We ran r2SCAN+rVV10 on AlCl3 adsorbed on a full inhibitor layer of butanethiol (bound by BuSH → C4H9S* + ½ H2; 6.1 per nm²), less one molecule per cell, on bare W(110) (1.48 nm² cell) (remark: not checked against measurements; it binds more strongly between the inhibitors; the reference layer relaxed to a lower form) and found that its adsorption energy for molecular (undissociated) adsorption, negative if favorable is -0.53 eV.
We ran transition-state theory on r2SCAN+rVV10 on the reaction O-[C3H9Si]* + AlHMe2 → O-AlHMe* + [C3H9Si]Me (AlHMe2 = hydridodimethylaluminium) at a full inhibitor layer of (dimethylamino)trimethylsilane (bound by SiMe3(NMe2) + H* → SiC3H9* + C2H7N; 2.8 per nm²), less one molecule per cell, on a-SiO2 with an OH site density of 4.1 sites/nm² (10 Pa gas pressure, 1.45 nm² cell) (remark: not checked against measurements; one patch of a glass that a learned potential made; the slab has a lower form; with estimated vibrations) and found that its log10 of the site-normalized net reaction rate in s⁻¹ at 150 °C, with competing channels neglected is -9.5, its log10 of the site-normalized net reaction rate in s⁻¹ at 250 °C, with competing channels neglected is -8.0 and its log10 of the site-normalized net reaction rate in s⁻¹ at 350 °C, with competing channels neglected is -7.0.
We ran optB88-vdW//r2SCAN+rVV10 on the reaction Ru(dmpd)* + H2 → RuH(dmpd)* + H* (with that H on an atom that held the fragment) on amorphous HfO2 with 6.7 OH/nm² after O-H* + Ru(dmpd)2 → O-Ru(dmpd)* + Hdmpd (simulation cell cross-section 1.19 nm²) (remark: not checked against measurements; one patch of a glass that a learned potential made; the precursor's own reaction is doubtful; the product is barely a minimum) and found that its energy of the adsorbed products relative to the separated reactants is 0.65 eV.
We ran transition-state theory on rev-vdW-DF2//r2SCAN+rVV10 on bis(ethylcyclopentadienyl)ruthenium adsorbed on a full inhibitor layer of CF3C2H4SH (bound by CF3C2H4SH → C3H4SF3* + ½ H2; 5.6 per nm²), less one molecule per cell, on clean (100) surface of TiN (10 Pa gas pressure, 1.78 nm² cell) (remark: not checked against measurements; with estimated vibrations) and found that its base-10 logarithm of the equilibrium fractional coverage of the intact adsorbate at 250 °C, without reactions is -9.3.